First-principles data

Yb$_2$MnS$_4$ thiospinel / DFT-PBEsol / largest spin moment on one atom 3.565 μB
Li$_2$PbGeS$_3$Se in #8, neutral Se on the Pb site, 32-atom cell, from the pure elements / DFT-r2SCAN / defect formation energy 2.5 eV
ordered Sc$_{0.5}$In$_{0.5}$N in #26, neutral Sc interstitial, 32-atom cell, from the pure elements / DFT-r2SCAN / defect formation energy 1.9 eV
lithium scandium titanium oxide (LiScTi$_2$O$_6$) in #26, neutral vacant O site (next to 1 Li and 2 Ti), 40-atom cell / DFT-HSE06 / theoretical widest gap near the Fermi level 3.554 eV / theoretical gap between filled and empty levels 1.333 eV
CaCu9Cd2 in P4/mbm, (100) surface, 4.1 Å film / DFT-PBEsol / surface energy 1.5 J/m2
ordered Mg$_2$Si$_{0.5}$Ge$_{0.5}$O$_4$ in #216 / DFT-HSE06 / energy of formation -2.7 eV/atom
intermetallic NiAg$_2$Cu$_4$ in #160, (11-20) facet, 4.0 Å film / DFT-HSE06 / largest spin moment on one atom 0.941 μB
indium aluminum telluride (InAlTe$_3$) in #14, (010) facet, 8.1 Å film / DFT-PBEsol / electron affinity 4.2 eV
ordered In$_{0.875}$Ga$_{0.125}$As$_{0.5}$Sb$_{0.5}$ in #6, substitutional Se impurity at the As site (site 4 of 4), 1 in 8 / r²SCAN+D3(BJ)-ATM (remark: doubtful) / substitution energy -0.2 eV
ordered Pt$_2$CuIn$_{0.5}$Ga$_{0.5}$ in #139 / PET-OMat-S (machine-learned potential) / transverse speed of sound in a polycrystal 2.083 km/s / elastic Debye temperature 281.4 K
barium copper oxide (Ba$_2$Cu$_2$O$_3$) in #12, (100) facet, 6.5 Å film / DFT-HSE06 / theoretical band gap 3.1 eV
hafnium nitride (HfN) in #194, (10-10) facet, 5.4 Å film / PET-MAD-S 1.6 (machine-learned potential) / surface energy 2.4 J/m2
Cd3Hg2Te5 in Imm2, (100) surface, 6.9 Å film / DFT-HSE06 / electron affinity 3.7 eV
ordered PdSe$_{0.5}$S$_{1.5}$ in #4 / r²SCAN+rVV10 / lattice constant a 5.647 Å / lattice constant b 5.547 Å / lattice constant c 7.586 Å
intermetallic MnIr$_4$ in #87, (001) facet, 7.6 Å film / HSEsol (remark: not the ground state; doubtful: it includes the strain energy of another functional's geometry) / surface energy 3.2 J/m2
Cu3Au-type Pt$_3$Sn, substitutional Cu impurity at the Pt site, 1 in 24 / DFT-r2SCAN / lattice constant a 4.018 Å / mean distance from the doped site to its 12 nearest neighbours 2.806 Å / change in volume per atom -0.542 %
NaScGe2O6 in C2/c, (001) surface, 10.7 Å film / DFT-PBEsol / electron affinity 4.3 eV
niobium chromium nitride (Nb$_4$CrN$_5$) in #87 / MACE-MPA-0 (machine-learned potential) (remark: without LO-TO splitting) / top optical phonon 479 cm-1
Hf2TaGe6 in C222, (001) surface, 20.7 Å film / HSE03 (remark: doubtful: it includes the strain energy of another functional's geometry) / surface energy 1.7 J/m2
CuGeNO in #26, (010) facet, 13.5 Å film / DFT-r2SCAN / ionization energy 5.6 eV
molybdenum phosphide (MoP) in #156, substitutional K impurity at the Mo site, 1 in 18 / DFT-PBEsol / density of states within about 0.4 eV of the Fermi level 0.405 states/eV per atom
Ti3Pd4In2 in P-3m1, (10-10) surface, 7.7 Å film / DFT-r2SCAN / work function 4.2 eV
indium aluminum arsenide (In$_5$AlAs$_6$) in #5, neutral As on the In site (site 4 of 5), 36-atom cell, from the pure elements / DFT-HSE06 (remark: doubtful: it includes the strain energy of another functional's geometry) / defect formation energy 2.1 eV
MgCd$_5$S$_5$Se in #156, substitutional Sb impurity at the Se site, 1 in 4 / mBJ (remark: doubtful: the moment doesn't fit the electron count, so bands are partly filled on this k-mesh) / net spin moment of the cell 0.778 μB / largest spin moment on one atom 0.229 μB